Calculated properties

When tetragonal GaCoRhNb [No. 119] is calculated with r²SCAN, the lattice parameter a is 3.928 Å and the lattice constant c is 7.147 Å. We ran r²SCAN on orthorhombic RhMo$_{3}$Nb$_{4}$ [No. 47] and found that its lattice parameter a is 3.219 Å, its lattice constant b is 4.549 Å and its lattice constant c is 9.010 Å. When monoclinic SnY$_{4}$PTe$_{2}$ [No. 10] is calculated with r²SCAN, the lattice parameter a is 7.418 Å, the lattice constant b is 4.267 Å and the lattice constant c is 7.516 Å. We ran r²SCAN on monoclinic Hg$_{7}$SeTe$_{6}$ [No. 8] and found that its lattice parameter a is 7.985 Å, its lattice constant b is 4.608 Å and its lattice constant c is 26.49 Å. We ran r²SCAN on tetragonal AlZnSc$_{2}$ [No. 123] and found that its lattice parameter a is 3.336 Å and its lattice constant c is 6.795 Å. When trigonal CdHgMgTe$_{3}$ [No. 156] is calculated with r²SCAN, the lattice parameter a is 4.625 Å and the lattice constant c is 22.59 Å. When a lead dopant on a tin site in monoclinic SnCoNa$_{2}$O$_{4}$ [No. 10] (site fraction 1/4) is calculated with r²SCAN, the lattice parameter a is 5.476 Å, the lattice constant b is 3.144 Å, the lattice constant c is 5.668 Å, the average distance from the impurity site to the 6 nearest atoms is 2.200 Å and the per-atom volume change ΔV/V$_{0}$ is 1.469 %. We ran r²SCAN on a sodium dopant on a niobium site in orthorhombic Pt$_{2}$Nb [No. 71] (site fraction 1/9) and found that its lattice parameter a is 2.818 Å, its lattice constant b is 3.948 Å, its lattice constant c is 8.543 Å, its average distance from the impurity site to the 12 nearest atoms is 2.823 Å and its per-atom volume change ΔV/V$_{0}$ is 0.147 %. When perovskite ZnGeO$_{3}$ [No. 62] is calculated with HSE, the lattice parameter a is 5.071 Å, the lattice constant b is 7.306 Å, the lattice constant c is 4.990 Å, the ρ is 6.682 g cm⁻³, the average distance from each atom to its closest neighbor is 1.912 Å and the shortest interatomic distance d$_{min}$ is 1.870 Å. When trigonal AlCo$_{2}$Ge$_{2}$ [No. 164] is calculated with r²SCAN, the lattice parameter a is 4.016 Å, the lattice constant c is 4.724 Å, the ρ is 7.300 g cm⁻³, the average distance from each atom to its closest neighbor is 2.375 Å and the shortest interatomic distance d$_{min}$ is 2.360 Å. When tetragonal VNa$_{2}$KSe$_{4}$ [No. 121] is calculated with HSE, the lattice parameter a is 7.470 Å, the lattice constant c is 8.560 Å, the ρ is 3.142 g cm⁻³, the average distance from each atom to its closest neighbor is 2.581 Å and the shortest interatomic distance d$_{min}$ is 2.268 Å. When tetragonal W$_{4}$Nb [No. 87] is calculated with r²SCAN, the lattice parameter a is 7.142 Å, the lattice constant c is 3.186 Å, the ρ is 16.92 g cm⁻³, the average distance from each atom to its closest neighbor is 2.753 Å and the average nearest-neighbor distance around Nb (CN = 14) is 2.953 Å. When a chromium dopant on a manganese site in Heusler Ru$_{2}$MnSb (site fraction 1/8) is calculated with GGA-PBEsol, the lattice parameter a is 6.162 Å, the average distance from the impurity site to the 8 nearest atoms is 2.640 Å and the per-atom volume change ΔV/V$_{0}$ is 0.061 %. We ran r²SCAN on Sc3AlN4 [Pmmn] and found that its lattice parameter a is 3.101 Å, its lattice constant b is 4.461 Å and its lattice constant c is 12.41 Å. When Al2 Ce1 Ge2 [P-3m1] is calculated with GGA-PBEsol, the lattice parameter a is 4.240 Å, the lattice constant c is 6.777 Å, the ρ is 5.340 g cm⁻³, the average distance from each atom to its closest neighbor is 2.631 Å and the shortest interatomic distance d$_{min}$ is 2.532 Å. We ran r²SCAN on orthorhombic CuAuLa$_{2}$ [No. 31] and found that its lattice parameter a is 4.758 Å, its lattice constant b is 7.646 Å, its lattice constant c is 5.802 Å, its ρ is 8.470 g cm⁻³, its average distance from each atom to its closest neighbor is 2.957 Å and its shortest interatomic distance d$_{min}$ is 2.843 Å. When a cadmium dopant on a silver site (12-fold site) in tetragonal Cu$_{4}$Ag$_{3}$ [No. 139] (site fraction 1/15) is calculated with r²SCAN, the lattice parameter a is 2.845 Å, the lattice constant c is 24.28 Å, the average distance from the impurity site to the 12 nearest atoms is 2.915 Å and the per-atom volume change ΔV/V$_{0}$ is 0.470 %. When a zinc dopant on a silicon site in tetragonal Ti$_{2}$Si [No. 140] (site fraction 1/8) is calculated with r²SCAN, the lattice parameter a is 6.154 Å, the lattice constant c is 4.922 Å, the average distance from the impurity site to the 10 nearest atoms is 2.624 Å and the per-atom volume change ΔV/V$_{0}$ is 0.713 %. We ran r²SCAN on a cadmium dopant on a zinc site in tetragonal Zn$_{2}$Pt$_{2}$La [No. 139] (site fraction 1/10) and found that its lattice parameter a is 4.038 Å, its lattice constant c is 12.05 Å, its average distance from the impurity site to the 8 nearest atoms is 2.807 Å and its per-atom volume change ΔV/V$_{0}$ is 1.266 %. We ran r²SCAN on a rhenium dopant on a niobium site (5-fold site) in gamma-Nb$_{4}$N$_{3}$ [No. 139] (site fraction 1/20) and found that its lattice parameter a is 4.383 Å, its lattice constant c is 8.619 Å, its average distance from the impurity site to the 5 nearest atoms is 2.194 Å and its per-atom volume change ΔV/V$_{0}$ is -0.543 %. When hexagonal Co$_{6}$ScGe$_{4}$Si$_{2}$ [No. 191] is calculated with r²SCAN, the lattice parameter a is 4.957 Å, the lattice constant c is 7.594 Å, the ρ is 7.658 g cm⁻³, the average distance from each atom to its closest neighbor is 2.376 Å and the shortest interatomic distance d$_{min}$ is 2.333 Å. When Ag substituting for In in Zr3Pd2In [P4/mmm] (1 in 4) is calculated with r²SCAN (remark: doubtful: the k-mesh, or the interpolation on it, may be too coarse), the lattice parameter a is 3.126 Å, the lattice constant c is 11.89 Å and the average distance from the impurity site to the 12 nearest atoms is 3.116 Å. When a strontium dopant on a lanthanum site in orthorhombic Ga$_{3}$Ir$_{4}$ScLa$_{2}$ [No. 21] (site fraction 1/6) is calculated with r²SCAN, the lattice parameter a is 6.008 Å, the lattice constant b is 6.013 Å, the lattice constant c is 10.82 Å, the average distance from the impurity site to the 17 nearest atoms is 3.386 Å and the per-atom volume change ΔV/V$_{0}$ is 0.067 %. We ran r²SCAN on tetragonal LaBaS$_{2}$F [No. 129] and found that its lattice parameter a is 4.231 Å, its lattice constant c is 14.61 Å, its ρ is 4.561 g cm⁻³, its average distance from each atom to its closest neighbor is 2.695 Å and its shortest interatomic distance d$_{min}$ is 2.597 Å. When Ru substituting for Si in orthorhombic MgSiN2 [Pna21] (1 in 8) is calculated with HSE, the lattice parameter a is 5.338 Å, the lattice constant b is 6.482 Å, the lattice constant c is 5.007 Å, the average distance from the impurity site to the 4 nearest atoms is 1.929 Å and the per-atom volume change ΔV/V$_{0}$ is 2.465 %. When Tl substituting for Ga (5-fold site) in Ba2CuGa3Al4 [C222] (1 in 9) is calculated with r²SCAN, the lattice parameter a is 6.372 Å, the lattice constant b is 6.386 Å, the lattice constant c is 11.06 Å, the average distance from the impurity site to the 5 nearest atoms is 2.868 Å and the per-atom volume change ΔV/V$_{0}$ is 1.675 %. When tetragonal CuScRa$_{2}$O$_{4}$ [No. 123] is calculated with r²SCAN, the lattice parameter a is 4.202 Å and the lattice constant c is 7.977 Å. When a silicon dopant on a gallium site in tetragonal GaInSc$_{6}$ [No. 123] (site fraction 1/4) is calculated with r²SCAN, the lattice parameter a is 4.456 Å, the lattice constant c is 8.826 Å, the average distance from the impurity site to the 12 nearest atoms is 3.041 Å and the per-atom volume change ΔV/V$_{0}$ is -0.683 %. We ran GGA-PBEsol on triclinic HgAg$_{2}$GeTe$_{2}$Se$_{2}$ [No. 1] and found that its lattice parameter a is 6.132 Å, its lattice constant b is 6.119 Å, its lattice constant c is 7.484 Å, its ρ is 6.608 g cm⁻³, its average distance from each atom to its closest neighbor is 2.546 Å and its average nearest-neighbor distance around Te (CN = 4) is 2.726 Å. When triclinic HgSn$_{3}$Pb$_{2}$S$_{6}$ [No. 1] is calculated with GGA-PBEsol, the lattice parameter a is 4.113 Å, the lattice constant b is 8.315 Å and the lattice constant c is 9.073 Å. When monoclinic In$_{6}$RhPt$_{7}$Sc$_{2}$ [No. 6] is calculated with r²SCAN (remark: doubtful: the cells may differ in a second way, such as a distortion that only some of them made, so their differences needn't come from the stated change), the lattice parameter a is 8.004 Å, the lattice constant b is 4.624 Å, the lattice constant c is 8.026 Å and the β (conventional cell) is 109.2 deg. When a zirconium dopant on a bismuth site (site 1 of 2) in rhombohedral BiBaO$_{3}$ [No. 148] (site fraction 1/8) is calculated with r²SCAN, the lattice parameter a is 6.157 Å, the lattice constant c is 14.95 Å, the average distance from the impurity site to the 6 nearest atoms is 2.108 Å and the per-atom volume change ΔV/V$_{0}$ is -1.340 %.